Calculated properties

MoO2Br2 on the Si-terminated (110) surface of Mo3Si precovered with 11.8 O/nm², slab area 1.35 × 10⁻¹⁴ cm² per cell; rev-vdW-DF2 (remark: the surface itself rearranges; the layer rearranges into a higher form than its reference, and a lower one may exist; the layer has a lower arrangement that the search missed); shortest bond from adsorbate Mo to surface Si 2.44 Å; shortest bond from adsorbate Mo to surface Mo 2.75 Å; shortest bond from adsorbate Br to surface Mo 2.95 Å; shortest bond from adsorbate O to surface Si 1.67 Å; shortest bond from adsorbate O to surface Mo 2.18 Å; longest Mo-Br bond length within the adsorbate 2.56 Å
MoCl4 adsorbed on Si-terminated tetragonal MoSi2(112) precovered with 4.0 N(CH3)2 per nm², 1.24 nm² cell; rev-vdW-DF2 (remark: the surface itself rearranges; a bond is so stretched that an adsorbate may be little more than its pieces; the layer rearranges into a higher form than its reference, and a lower one may exist; an adsorbed state may be short-lived); shortest bond from adsorbate Mo to surface Si 2.38 Å; shortest bond from adsorbate Mo to surface Mo 2.53 Å; shortest bond from adsorbate Cl to surface Si 2.17 Å; longest Mo-Cl bond length within the adsorbate 2.62 Å